DFT results

breakup of the free negative ion SiBr2I2⁻ into SiBrI2 and Br⁻ fragments
functional: ωB97M-V//ωB97X-D3(BJ)
remark: not checked against measurements
dissociation energy at 0 K: 2.04 eV

Ta3N5 (space group Cmcm), Si on N's site, on the 8f site with 4 Ta neighbours at a mean 2.12 Å, with chemical potentials relative to the elements of -1.62 eV for Si and -1.02 eV for N
functional: r2SCAN with HSE06 band edges
remark: a lower state may be missing; not checked against measurements
formation energy with Fermi level at valence band top (charge +5): -4.48 eV
formation energy with Fermi level at valence band top (charge +3): -0.74 eV

reaction acac* → CH3C(CH)O* + CH3CO* on Al-terminated RuAl(100), acac: acetylacetonate
functional: RPBE//rev-vdW-DF2
remark: not checked against measurements
reaction energy (each species adsorbed separately): 0.00 eV

reaction Mo(EtCp)* + O* → Mo* + cyclo[C(CH2CH3)(O)CHCHCHCH]* on Mo(110)
functional: harmonic transition-state theory on rev-vdW-DF2
remark: this method missed its lab check on barriers; a lower path, on which other bonds change too, may exist
log10 of the forward rate constant in s⁻¹ (200 °C, per site at unit coverages): -15.6
log10 of the forward rate constant in s⁻¹ (300 °C, per site at unit coverages): -10.5
log10 of the forward rate constant in s⁻¹ (400 °C, per site at unit coverages): -6.9
log10 of the backward rate constant in s⁻¹ (300 °C, per site at unit coverages): 3.9

orthorhombic disilicon dinitride oxide (space group Cmc21), Ni substitutional on Si, lowest-energy configuration for each charge state
functional: HSE
remark: the supercell may bias an open shell's anisotropy; not checked against measurements
lowest principal value of the elastic dipole (positive if it expands the crystal) (charge -2, Fermi level at the valence band top): 8.5 eV
middle principal value of the elastic dipole (positive if it expands the crystal) (charge -2, Fermi level at the valence band top): 11.8 eV
highest principal value of the elastic dipole (positive if it expands the crystal) (charge -2, Fermi level at the valence band top): 19.2 eV

cubic rocksalt (B1) ZnO with lithium and indium substituting 4.17% and 4.17% of the cations, respectively, σ = 0, single SQS configuration, Zn44Li2In2O48
functional: HSE06 on r2SCAN+rVV10 geometries
remark: the same calculation in r2SCAN+rVV10 missed its lab check
energy relative to the wurtzite phase: 225.6 meV per formula unit

MeOH adsorbed on amorphous SiO2 with 2.1 OSiMe3 and 2.1 OH per nm², molecular adsorbate, areal density 0.69 nm⁻²
functional: r2SCAN+rVV10
remark: distant slab atoms move, so it may depend on the cell's size; one small patch, and a learned potential made the glass; the surface is metastable, as it has a lower form
shortest hydrogen bond (O-H···O, from the surface's H to the acceptor): 1.62 Å
largest change in O-H bond length on adsorption: 0.013 Å
largest change in C-H bond length on adsorption: 0.009 Å
largest change in C-O bond length on adsorption: 0.008 Å

third transition state in the aqueous oxidation of the Si-H bond of SiH2F-H by H2O2, 3 further explicit waters, etchant at 1 mol/L, multistep oxidation; at this point: Si-O forms, H-O forms, Si-H breaks and O-O breaks
functional: B3LYP-D4/C-PCM
Si-H distance (bond to the leaving group): 1.563 Å
magnitude of the imaginary frequency: 628 cm-1
Si-O distance (forming bond): 2.928 Å
angle between the forming bond and the bond to the leaving group: 93 degrees

amorphous oxide with a metal composition of In:Ga:Zn = 1:4:1, Zn atom (bonded to 5 O; 3.83 Å from the defect) at an O vacancy holding two H (charge 0; as two H on metals; the missing O was bonded to 3 Ga; nearest metals Ga at 1.8 Å, Ga at 2.0 Å, Ga at 2.4 Å, Ga at 2.8 Å and Zn at 3.2 Å)
functional: LAK on r2SCAN geometries
remark: such values missed their lab check; a learned potential made the glass
quadrupole coupling C_Q of ⁶⁷Zn: -8.4 MHz

gallium nitride, defect pair of a Be substitutional on Ga and an interstitial H atom, charge 0, C3v symmetry, local vibrational mode: the 2nd highest of 5, shared by the defect's H and Be, 2-fold degenerate
functional: RPBE at r2SCAN's lattice
harmonic wavenumber: 836 cm-1

gaseous Ti(SiCl3)Cl3⁻, doublet, anion of: trichloro(trichlorosilyl)titanium
functional: ωB97X-D3(BJ)
Ti-Si distance: 2.559 Å
shortest Ti-Cl distance (center to ligand): 2.245 Å
longest Ti-Cl distance (center to ligand): 2.274 Å
smallest Cl-Ti-Cl angle: 110 degrees
largest Cl-Ti-Cl angle: 122 degrees
smallest Cl-Ti-Si angle: 99 degrees

AlCpCl2 adsorbed on Al/Rh-terminated RhAl(110)
functional: detailed balance with unit sticking on optB88-vdW//rev-vdW-DF2
remark: the same calculation in rev-vdW-DF2 missed its lab check on binding energies
log10 of the desorption rate constant in s⁻¹ (200 °C): -7.8
log10 of the desorption rate constant in s⁻¹ (300 °C): -3.2
log10 of the desorption rate constant in s⁻¹ (400 °C): 0.0